Simulation summary

According to r2SCAN, Cs2TiF6 in Fm-3m has a density of 3.85 g/cm³, an energy above competing phases of 7 meV/atom and a cohesive energy of 4.80 eV/atom. Experiment gives Cs2TiF6 (P-3m1) a density of 4.1 g/cm³.

According to r2SCAN, LiAl(CN₂)₂ in C2/c, monoclinic has a density of 2.40 g/cm³, an energy above competing phases of 17 meV/atom and a cohesive energy of 5.58 eV/atom.

According to r2SCAN+rVV10, TlB₃O₅ in C2/c, monoclinic has a density of 5.50 g/cm³, an energy above competing phases of -18 meV/atom and a cohesive energy of 6.32 eV/atom.

At the r2SCAN level, CaCuBi in P63mc shows a density of 6.99 g/cm³, an energy above competing phases of 51 meV/atom, a cohesive energy of 3.33 eV/atom and a states at Fermi level of 0.02 per eV per atom.

At the r2SCAN level, WSiB in Pnma, orthorhombic shows a density of 10.39 g/cm³, a cohesive energy of 6.31 eV/atom and a states at Fermi level of 0.357 per eV per atom.

According to r2SCAN, V₃Os₅Si in P3m1, trigonal has a density of 15.54 g/cm³, an energy above competing phases of 71 meV/atom, a cohesive energy of 6.86 eV/atom and a states at Fermi level of 0.60 per eV per atom.

At the r2SCAN level, Sr₂CoO₄ in P2₁, monoclinic shows a density of 4.53 g/cm³, an energy above competing phases of 63 meV/atom and a cohesive energy of 5.06 eV/atom.

At the r2SCAN level, ScF3 in Pnma shows a density of 3.98 g/cm³, an energy above competing phases of 33 meV/atom and a cohesive energy of 5.89 eV/atom. In experiments on ScF3 (Pnma), the density is 4 g/cm³ (ScF3(II), orthorhombic, X-ray density, metastable phase made at 100 kbar). In experiments on ScF3 (Pm-3m), the cohesive energy is 5.86 eV per atom (heats of formation).

At the r2SCAN+rVV10 level, RbCu₂As₄ in P4₂/mmc, tetragonal shows a density of 5.34 g/cm³, an energy above competing phases of 140 meV/atom, a cohesive energy of 3.14 eV/atom and a states at Fermi level of 0.36 per eV per atom.

At the r2SCAN+rVV10 level, Tl₂PtI₅Cl in P2₁, monoclinic shows a density of 6.86 g/cm³, an energy above competing phases of 9 meV/atom and a cohesive energy of 2.70 eV/atom.

At the r2SCAN level, Cs₃MgBr₄Cl in I4/mcm, tetragonal shows a density of 3.65 g/cm³, an energy above competing phases of 26 meV/atom and a cohesive energy of 3.16 eV/atom.

At the rev-vdW-DF2 level, KTlO₂ in R3̄m, rhombohedral shows a density of 7.19 g/cm³ and an energy above competing phases of -138 meV/atom.

At the r2SCAN level, TmIrH₂ in P4/mmm, tetragonal shows a density of 13.82 g/cm³ and a states at Fermi level of 0.248 per eV per atom.

According to r2SCAN, ordered SmMg₁.₅Cd₀.₅ in R3̄m, rhombohedral has a density of 5.25 g/cm³, an energy above competing phases of 5 meV/atom and a states at Fermi level of 0.87 per eV per atom.

According to PBE, C15 ZrIr₂ has a density of 15.45 g/cm³, an energy above competing phases of 95 meV/atom, a cohesive energy of 7.65 eV/atom and a states at Fermi level of 0.98 per eV per atom.

At the r2SCAN level, Li3Sr2CaAs3 in P-6m2 shows a density of 3.70 g/cm³, an energy above competing phases of 59 meV/atom and a cohesive energy of 3.27 eV/atom.